Calculated properties

[WC] BiSb3Ta4Se16, 2D slab: work function Φ = 5.52 eV
[PBEsol] TiMoN2 (space group P3m1), neutral V_N (site 1 of 4), 32-atom supercell, elemental reference states: formation energy E_f = 3.74 eV
[LDA] CaMgGe2Si2 (space group R3m): electronic density of states near the Fermi level (within about 0.4 eV) = 0.228 states/eV per atom
[PBE] hafnia, (001)-oriented film, ≈8 Å thick, Hf → Ta substitution at the outermost Hf sites: ionization potential (IP) = 3.32 eV